Formula; Symmetry; Functional; ρ(300 K) [μΩ·cm]
half-Heusler LiInSn; F-43m; PBEsol+SOC; 20.0